Simulation summary

Task: estimate the r²SCAN+rVV10 result for K3Mg2PaSe6 [C2/m].
Answer: minimum magnesium–selenium bond distance d_min 2.79 Å, minimum protactinium–selenium bond distance d_min 2.79 Å and minimum potassium–selenium bond distance d_min 3.24 Å

Task: estimate the r2SCAN result for Pd5PtAg6 [Immm].
Answer: minimum palladium–platinum bond distance d_min 2.78 Å, minimum Ag–Ag interatomic distance 2.80 Å and minimum Pd–Pd interatomic distance 2.81 Å

Q: What does r2SCAN give for AlMn₂ [Cmcm, #63]?
A: The minimum Mn–Mn interatomic distance is 2.69 Å and the minimum manganese–aluminum bond distance d_min is 2.70 Å.

Q: What does r2SCAN give for YFeRhGe2 [I-4m2]?
A: The minimum iron–germanium bond distance d_min is 2.45 Å, the minimum rhodium–germanium bond distance d_min is 2.45 Å and the minimum yttrium–germanium bond distance d_min is 3.13 Å.

Q: What does r²SCAN+rVV10 give for C11H12Cl2N2S2 [Fdd2]?
A: The minimum hydrogen–nitrogen bond distance d_min is 1.04 Å, the minimum carbon–hydrogen bond distance d_min is 1.08 Å, the minimum C–C interatomic distance is 1.37 Å, the minimum carbon–sulfur bond distance d_min is 1.73 Å and the minimum hydrogen–chlorine bond distance d_min is 2.09 Å.

Q: What does r²SCAN+U+rVV10 give for WNaKBr₆ [P3̄1c, #163]?
A: The minimum tungsten–bromine bond distance d_min is 2.56 Å, the minimum sodium–bromine bond distance d_min is 2.92 Å and the minimum potassium–bromine bond distance d_min is 3.20 Å.

Task: estimate the r²SCAN+rVV10 result for UIn₃Na₃Se₈ [R3̄m, #166].
Answer: minimum indium–selenium bond distance d_min 2.75 Å, minimum uranium–selenium bond distance d_min 2.86 Å and minimum sodium–selenium bond distance d_min 2.99 Å

Task: estimate the r²SCAN+rVV10 result for HgCuTl₂Cl₆ [C2/m, #12].
Answer: minimum copper–chlorine bond distance d_min 2.28 Å, minimum mercury–chlorine bond distance d_min 2.35 Å and minimum thallium–chlorine bond distance d_min 3.16 Å

Task: estimate the r2SCAN result for SrRa₅O₆ [C2/m, #12].
Answer: minimum strontium–oxygen bond distance d_min 2.67 Å and minimum radium–oxygen bond distance d_min 2.77 Å

Q: What does r2SCAN give for Pd₂Lu₇Te₂ [Imm2, #44]?
A: The minimum lutetium–palladium bond distance d_min is 2.79 Å and the minimum lutetium–tellurium bond distance d_min is 3.05 Å.

Q: What does r²SCAN+U give for Sn₃MnKO₈ [Cm, #8]?
A: The minimum manganese–oxygen bond distance d_min is 1.90 Å, the minimum tin–oxygen bond distance d_min is 1.96 Å and the minimum potassium–oxygen bond distance d_min is 2.86 Å.

Q: What does r²SCAN+rVV10 give for HgGeS [P3m1, #156]?
A: The minimum germanium–sulfur bond distance d_min is 2.40 Å and the minimum Hg–Hg interatomic distance is 3.44 Å.